tetragonal Zn2SeTe (P-4m2) was studied in PBE+D3(BJ), where its calculated smallest direct gap equals 1.019 eV. When ZnSe0.5Te0.5 (alloy, F-43m) is measured, the band gap is 2.12 eV.
Within HSE06@PBE, rhombohedral cadmium zirconate (CdZrO3) (R3c) is found to have a calculated smallest direct gap of 4.169 eV.
trigonal W4Se7Te (P3m1) (+1% biaxial strain in the (0001) plane) was studied in optB88-vdW, where its calculated smallest direct gap equals 1.025 eV.
zinc-blende CdSe (F-43m) was studied in DFT (PBE), where its calculated smallest direct gap equals 0.462 eV. Experiment gives it a band gap of 1.7 eV (sphalerite, 300 K, direct).
Within PBE0, trigonal HgCdSSe (P3m1) is found to have a calculated smallest direct gap of 1.232 eV.
An ultrathin sheet of gallium monotelluride (GaTe) was studied in hybrid DFT (HSE06), where its calculated smallest direct gap equals 2.758 eV.
trigonal ZrHf3S4Se4 (P3m1) was studied in DFT (r2SCAN), where its calculated smallest direct gap equals 0.951 eV.
Within HSE06@PBE, orthorhombic Ge5Si3 (Pmm2) (+0.75% uniaxial strain along [100]) is found to have a calculated smallest direct gap of 1.067 eV.
Within GW (G0W0 from PBE), hexagonal trilithium arsenide (Li3As) (P63/mmc) (on the lattice of Li3Sb) is found to have a calculated smallest direct gap of 1.625 eV.
Within GW (G0W0 from PBE), tetragonal perovskite lead(II) titanate (+2.4% biaxial strain in the (100) plane) is found to have a calculated smallest direct gap of 4.220 eV.
Within DFT (PBE), orthorhombic ZrHf3O8 (Pmm2) is found to have a calculated smallest direct gap of 4.548 eV.
orthorhombic zinc indate (ZnIn2O4) (Pnma) (+2.4% uniaxial strain along [100], other dimensions held) was studied in DFT-LDA, where its calculated smallest direct gap equals 0.644 eV.